We ran hybrid DFT (HSE06) on NbSi7N8O4 (P1) (close pair) and found that its lattice parameter along the a axis is 7.355 angstrom, its unit-cell parameter b is 7.538 angstrom, its cell length c is 9.154 angstrom and its minimum Nb–Nb separation is 2.812 angstrom. When Sn substituting for Al in Pt2PdAl (Fmmm) (1 in 8) is calculated with HISS, the electronic density of states near the Fermi level (within about 0.4 eV) is 0.358 states/eV per atom. We ran DFT (r2SCAN) on the (101) surface plane of FeRh3Al2 (P4/mmm) (thickness t = 5.6 Å) and found that its average nearest-neighbor distance is 2.455 angstrom, its film thickness t from the outermost nuclear positions is 4.360 angstrom and its shortest interatomic distance is 2.435 angstrom. When CoAu5 (P4/mmm) is calculated with DFT (r2SCAN), the K_0 is 152 GPa. When the (110) surface of GdAu2In (Fm-3m) (9.8 Å film) is calculated with DFT (r2SCAN), the magnetic moment per atom is 1.82 Bohr magnetons per atom. We ran DFT (r2SCAN) on the (001) surface plane of AuGaTe3 (P-1) (thickness t = 12.5 Å) (remark: doubtful: it includes the strain energy of another functional's geometry) and found that its surface energy σ is 0.27 J/m². When the neutral As vacancy (VAs) (site 8 of 8) in ordered Ga0.875Al0.125As (Cm) (cell size N_atoms = 48) is calculated with DFT (LDA) (remark: doubtful), the net magnetic moment of the simulation cell (spin only) is 0.320 μ_B and the max. atomic spin moment m_s is 0.066 μ_B. When ordered B2CSe0.25S0.75 (C2) is calculated with DD-r2SCANH, the calculated VBM–CBM gap is 2.15 eV. When the neutral Sn vacancy (VSn) (5-fold site) in Ba2SrPd4Sn3 (P-4m2) (30-atom host supercell, chemical potentials taken from the elemental phases) is calculated with MACE-MPA-0 (machine-learned potential), the defect formation enthalpy ΔH_f is 2.31 eV. We ran DFT (r2SCAN) on the (10-11) surface plane of Cu2Sb3 (R-3c) (thickness t = 14.0 Å) and found that its surface energy σ is 0.52 J/m². We ran r2SCAN+SOC on the (100) surface of CaPt3Si (I4mm) (4.0 Å film) and found that its electron work function is 4.20 eV. When the (10-10) surface plane of SrLa2Cu6 (P6/mmm) (thickness t = 12.8 Å) is calculated with r2SCAN+SOC, the electron work function is 3.23 eV.